According to MACE-MPA-0+D3(BJ) (machine-learned potential), ordered InP0.8As0.2 (I-4m2, no. 119) has a shear modulus (Hill average) of 26.66 GPa, a Young's modulus (Hill average) of 70.93 GPa, an elastic constant C11 of 112.9 GPa, an elastic constant C12 of 37.16 GPa, an elastic constant C13 of 58.90 GPa and an elastic constant C33 of 90.76 GPa.
At the MACE-MPA-0 (machine-learned potential) level, ordered PbGe0.5Si1.5C3 (P31m, no. 157) shows a shear modulus (Hill average) of 80.91 GPa, a Young's modulus (Hill average) of 211.3 GPa, a highest zone-centre vibration of the computed cell of 704.5 cm⁻¹, an energy of mixing from GeSiC2 and PbSiC2 in the P3m1 structure of 21.46 meV/atom, a Poisson's ratio (Hill average) of 0.306 and a longitudinal speed of sound in a polycrystal of 6.665 km/s.
At the EAM (force field) level, NiCoFe2 (Cm, no. 8) shows a shear modulus (Hill average) of 45.96 GPa, a Young's modulus (Hill average) of 124.6 GPa, a Poisson's ratio (Hill average) of 0.355, a longitudinal speed of sound in a polycrystal of 4.938 km/s, a transverse speed of sound in a polycrystal of 2.338 km/s and an elastic Debye temperature of 348.8 K.
According to MACE-MPA-0+D3(BJ) (machine-learned potential), ordered W0.5Mo0.5S1.5Te0.5 (Pmn21, no. 31) has a shear modulus (Hill average) of 32.18 GPa, a Young's modulus (Hill average) of 80.25 GPa and a Poisson's ratio (Hill average) of 0.247.